bare AlN(10-10) surface, surface Al atom (bonded to 3 N, and to C of the adsorbate; 0.1 Å above the adsorbate-free surface's top heavy atom; one of 2 alike) beside reacted InMe3 (split into CH3In (on N) and 2 × CH3 (on Al)), adsorbed at a surface density of 1.08 × 10¹⁴ per cm² / HSE06 ΔSCF on r²SCAN+rVV10 geometries (remark: its lab check passed, but had no case like this; other products may be lower) / EB(Al 2p3/2) − EB(substrate Al 2p3/2) 0.03 eV
pyrrole adsorbed on a free monolayer of MoS2, molecular adsorption, coverage 0.72 nm⁻² / HSE06-D3//r²SCAN+rVV10 (remark: not checked against measurements) / adsorption energy E_ads (negative = exothermic) -0.62 eV
Zr–In pair (neutral atoms, isolated), lowest-energy state found, separate α and β spatial orbitals / scalar-relativistic r²SCAN / total spin squared ⟨S²⟩ at an interatomic distance of 0.3 Å 8.76 / total spin squared ⟨S²⟩ at an interatomic distance of 0.35 Å 8.76 / total spin squared ⟨S²⟩ at an interatomic distance of 0.4 Å 0.76 / total spin squared ⟨S²⟩ at an interatomic distance of 0.45 Å 3.76 / total spin squared ⟨S²⟩ at an interatomic distance of 0.5 Å 8.77 / total spin squared ⟨S²⟩ at an interatomic distance of 0.6 Å 3.78
the gas-phase dissociative ionization e⁻ + GeMe3(OPh) → GeMe2(OPh)⁺ + CH3 + 2 e⁻ / B2GP-PLYP-D3(BJ)//ωB97X-D3(BJ) (remark: not checked against measurements) / thermochemical onset at 0 K 9.73 eV